Task: estimate the r2SCAN+rVV10 result for amorphous Y$_{0.37}$Al$_{0.36}$Hf$_{0.27}$O$_{x}$ (remark: a learned potential made the glass).
Answer: density (d) 5.792 g/cm^3, Young's modulus 131 GPa, average cation coordination number 5.70, bond length averaged over all bonds 2.103 Å and formation energy E$_{f}$ -3.62 eV per atom